Simulation summary

Calculations on Sc-doped monoclinic Hf0.5Zr0.5O2 (P21/c) with 6.25% of cation sites doped, charge-compensating O vacancies on 1.56% of O sites and uncompensated O vacancies on a further 1.56% (no applied stress, one SQS realization with cell contents Hf15Zr15Sc2O62) with r²SCAN+rVV10 (remark: not checked against measurements) yield a mean static permittivity (at fixed strain) of 18.3, a mean optical permittivity of 4.86, a lowest principal static permittivity (at fixed strain) of 15.4, a middle principal static permittivity (at fixed strain) of 19.1 and a highest principal static permittivity (at fixed strain) of 20.4. With r²SCAN+rVV10, we obtain for a Ta interstitial defect in monoclinic arsenic telluride (remark: this charge state isn't settled) a distance from the Ta atom to its nearest neighbour, Te (charge +5) of 2.62 Å, a distance from the Ta atom to its nearest neighbour, Te (charge +3) of 2.58 Å and a distance from the Ta atom to its nearest neighbour, As (charge +1) of 2.65 Å. With ωB97M-V//r²SCAN+rVV10, we obtain for the reaction NH2* + BuCCH → C6H9* + NH3 (BuCCH = 1-hexyne) on a-Si3N4 slab terminated by NH2 (4.3 nm⁻²) and NH (4.3 nm⁻²) (surface cell area 1.16 nm²) (remark: r2SCAN+rVV10 missed its lab check on barriers; its edge-sharing tetrahedra may be unusually reactive; one patch of a glass that a learned potential made; the slab has a lower form) an activation barrier (from the adsorbed state) of 1.96 eV and a transition-state energy (relative to the separated reactants) of 1.13 eV. With HSE06, we obtain for P on Si's site next to a vacancy of C in 4H-SiC (P63mc) (in its lowest form at each charge) (remark: not checked against measurements) a relaxation volume (charge +1, Fermi level at the valence band top) of -2.3 Å³, a relaxation volume (charge +1, Fermi level at the conduction band bottom) of -1.9 Å³, a slope of the formation energy with tensile biaxial strain in the (001) plane (charge +1, Fermi level at the valence band top) of 245 meV/% and a slope of the formation energy with tensile strain under uniaxial stress along [100] (charge +1, Fermi level at the valence band top) of 97 meV/%. Calculations on the reaction O-H* + MoOF4 → O-MoOF3* + HF at a full inhibitor layer of acetylacetone (enol) (bound by Hacac + OH* → C5H7O2* + H2O; 3.6 per nm²), less one molecule per cell, on a-Al2O3 with an OH site density of 7.2 sites/nm² (1.11 nm² periodic slab, gas held at 10 Pa) with transition-state theory on optB88-vdW//r²SCAN+rVV10 (remark: not checked against measurements; from a constrained structure, not a true saddle; one patch of a glass that a learned potential made; the slab has a lower form; the top may be a constrained point on the way into the layer; with estimated vibrations) yield a Arrhenius activation energy of the reaction from the adsorbed state (400 °C) of 0.71 eV, a log10 of the rate constant of the reaction from the adsorbed state in s⁻¹ (400 °C) of 7.9, a log10 of the reverse rate constant in s⁻¹ (400 °C) of 5.1 and a log10 of the reaction probability per collision (400 °C) of -1.5. Calculations on the gas-phase dissociative ionization e⁻ + SiH3(iPr-amd) → SiH3 + iPr-amd⁺ (rearranged) + 2 e⁻ (iPr-amd: N,N'-diisopropylacetamidinato) with B2GP-PLYP-D3(BJ)//ωB97X-D3(BJ) (remark: not checked against measurements) yield a thermochemical threshold energy at 0 K of 9.35 eV. Calculations on the polar dissociation of an isolated CrO2Cl2 molecule to CrO2Cl⁺ and Cl⁻ by electron impact with PBE0-D3(BJ)//ωB97X-D3(BJ) (remark: not checked against measurements) yield a thermochemical threshold energy at 0 K of 10.11 eV. With r²SCAN + T-matrix and Boltzmann transport, we obtain for a Ta substitutional on Zn in wurtzite zinc oxide (charge state +3, free-carrier scattering neglected, directionally averaged) (remark: this method missed its lab check on dopants that give free carriers; the defect's scattering is probably a little low) a threshold defect concentration (lowering the lattice thermal conductivity at 300 K by 10%) of 3.8e+18 cm⁻³ and a threshold defect concentration (lowering the lattice thermal conductivity at 300 K by 50%) of 5.8e+19 cm⁻³. Calculations on S on P's site in zinc-blende GaP (F-43m) (charge +1, no free-carrier scattering, 1e20 defects/cm³) with HSE06 (partly with r²SCAN force constants) + T-matrix and Boltzmann transport (remark: the same calculation in r2SCAN missed its lab check on dopants that give free carriers; the defect's scattering is probably a little low) yield a lattice thermal conductivity at 300 K (free paths limited by boundaries to 20 nm) of 7.62 W/(m K), a lattice thermal conductivity at 300 K (free paths limited by boundaries to 100 nm) of 19.5 W/(m K) and a lattice thermal conductivity at 300 K (free paths limited by boundaries to 1000 nm) of 48.3 W/(m K). Calculations on the gas-phase ion-pair formation e⁻ + Ni(CO)3(thf) → Ni(CO)3⁻ + THF⁺ + e⁻ (thf: tetrahydrofuran) with r²SCAN-D4//ωB97X-D3(BJ) (remark: not checked against measurements) yield a thermochemical threshold energy at 0 K of 8.02 eV. With r²SCAN+rVV10, we obtain for Ga adatom on a free-standing 1T-ZrS2 monolayer containing a single top-layer S vacancy (remark: not checked against measurements) a barrier to pass through the sheet from where it lands (from above) of 2.20 eV and a barrier to pass through the sheet from where it lands (from below) of 2.09 eV. Calculations on the reaction IrO(chd)* → Ir(chd)* + O* on Ir(211) (chd: 1,3-cyclohexadiene) with harmonic transition-state theory on rev-vdW-DF2 (remark: this method missed its lab check on barriers; the saddle has no imaginary mode on a rigid slab) yield a log10 of the forward rate constant in s⁻¹ (200 °C) of 9.4, a log10 of the forward rate constant in s⁻¹ (300 °C) of 10.0, a log10 of the forward rate constant in s⁻¹ (400 °C) of 10.4 and a log10 of the backward rate constant in s⁻¹ (300 °C, per site at unit coverages) of 1.4. Calculations on the reaction Pt(CH3)2(cod)* → Pt(CH3)2* + cod* on Si-terminated PtSi(011) (axes b < a < c) (cod: 1,5-cyclooctadiene) with rev-vdW-DF2 (remark: this method puts whole depositions too far uphill; a pose with a barely broken bond is lower) yield a reaction energy (each species adsorbed separately) of -0.90 eV. With r²SCAN on r²SCAN+rVV10 geometries, we obtain for reacted SiHMe3 (split into C3H9Si (on Co) and H (on Co)) on bare (0001)-oriented cobalt surface (at a coverage of 1.19/nm²) (remark: other products may be lower) a work function with the adsorbate of 4.58 eV. With r²SCAN+rVV10, we obtain for a slab model of the monoclinic ZrO2 (011) surface (P21/c, free-standing, 8 cation layers) (H2O adsorbed on both faces, 2 per 38 Å² on each) (remark: not checked against measurements) a change from the bulk in the spacing between cation layers 1 and 2 (counted from the surface, mean of both faces) of 0.9 %, a change from the bulk in the spacing between cation layers 2 and 3 (counted from the surface, mean of both faces) of -0.9 %, a change from the bulk in the spacing between cation layers 3 and 4 (counted from the surface, mean of both faces) of 1.6 % and a change from the bulk in the spacing between cation layers 4 and 5 (counted from the surface, mean of both faces) of -0.2 %. Calculations on Ge on Si's site next to interstitial O in alpha-quartz SiO2 (P3221) (charge +2, spin 1, about C1 symmetry, nucleus: Si with 4 O at 1.55 to 1.93 Å, 2.77 Å from the atom with the most spin) with HSE06 yield a net spin on the atom (in its Voronoi cell) of 0.020 electrons, a net s spin on the atom (in its PAW sphere) of 0.002 electrons, a net p spin on the atom (in its PAW sphere) of 0.008 electrons and a net d spin on the atom (in its PAW sphere) of 0.007 electrons. Calculations on a Si vacancy in zircon-type ZrSiO4 (charge -3, spin 1/2, about Cs symmetry, nucleus: Si with 4 O at 1.62 to 1.63 Å, 3.74 Å from the atom with the most spin) with PBEsol on HSE06 geometries (remark: this charge is never the stable one; the isotropic part lacks core polarization) yield an isotropic ²⁹Si hyperfine coupling a of -27.7 MHz and an axial ²⁹Si hyperfine coupling b (A∥ = a + 2b) of -3.18 MHz. Calculations on the nearest metal to an H on metal at an O vacancy holding one H (charge +1) in amorphous In-Ga-Zn-O (In:Ga:Zn = 1:3:6) with LAK on r²SCAN geometries (remark: such values missed their lab check; a learned potential made the glass; some sites include a lasting rearrangement of the glass) yield a size of the quadrupole coupling C_Q of ⁷¹Ga (mean over 8 sites where that is Ga) of 17.0 MHz, a size of the quadrupole coupling C_Q of ⁷¹Ga (lowest of 8 sites where that is Ga) of 7.7 MHz, a size of the quadrupole coupling C_Q of ⁷¹Ga (highest of 8 sites where that is Ga) of 27.9 MHz and a scatter (1σ) of the size of the quadrupole coupling C_Q of ⁷¹Ga (over 8 sites where that is Ga) of 7.9 MHz. With optB88-vdW//rev-vdW-DF2, we obtain for the reaction Al(CH3CH(CH3)O)Cl* → Al(CH3CH(CH3)O)* + Cl* on Al-terminated γ-TiAl(110) (remark: the same calculation in rev-vdW-DF2 missed its lab check) an activation barrier from the adsorbed reactant of 0.87 eV. Calculations on an Al substitutional on Ge in rutile germanium dioxide (defect charge -1, concentration 1e20 cm⁻³, carrier-phonon scattering not included) with r²SCAN + T-matrix and Boltzmann transport (remark: this method missed its lab check on dopants that give free carriers; the defect's scattering is probably a little low) yield a lattice thermal conductivity at 300 K (perpendicular to c) of 42.0 W/(m K) and a lattice thermal conductivity at 300 K (along c) of 65.2 W/(m K). Calculations on an O atom (neighbours Zn at 1.99 Å (which has 5 O), In at 2.16 Å (5 O), In at 2.18 Å (6 O), In at 2.28 Å (5 O)) in amorphous In-Ga-Zn-O (In:Ga:Zn = 5:1:3) (defect-free, melt-quenched sample 3, broadened by 1 eV, energy scale aligned to the experimental peak of ZnO) with r²SCAN with half a core hole (remark: not checked against measurements; a learned potential made the glass) yield a peak cross-section of the O K-edge absorption (1st of 4 peaks) of 0.93 Mb, a peak cross-section of the O K-edge absorption (2nd of 4 peaks) of 0.84 Mb, a peak cross-section of the O K-edge absorption (3rd of 4 peaks) of 0.91 Mb and a peak cross-section of the O K-edge absorption (4th of 4 peaks) of 0.41 Mb. With PBEsol, we obtain for interstitial Na in zinc-blende GaAs (F-43m) (charge +1) a distance from Na to Ga (the 4 nearest Ga) of 2.65 Å, a stretching force constant between Na and Ga (the 4 nearest Ga) of 2.9 eV/Å², a distance from Na to As (the 6 nearest As) of 2.86 Å and a stretching force constant between Na and As (the 6 nearest As) of 1.5 eV/Å². Calculations on a H substitutional on Se in orthorhombic GeAsSe (#52) with G0W0@r²SCAN + r²SCAN+rVV10 relaxation energies (remark: not converged with the cell's size; not checked against measurements) yield a transition level above valence band (+1/0) of 1.12 eV and a transition level above valence band (0/-1) of 1.37 eV. With r²SCAN+rVV10, we obtain for the reaction Mo(cht)(CO)3 → Mo(cht)(CO)2* + CO* (Mo(cht)(CO)3 = tricarbonyl(cycloheptatriene)molybdenum) on bare C54-TiSi2(001) (1.57 nm² cell) (remark: not checked against measurements; other bonds change too; the slab has a lower form) a reaction energy (from the separated reactants to the adsorbed products) of -3.26 eV.